Computed values

Within RPBE, Mg3BeGa5 [P321] (slab: large) (remark: −0.51 eV on another face) is found to have a relative adsorption energy Ead(Cl) − Ead(OH) at the RPBE level of -0.21 eV.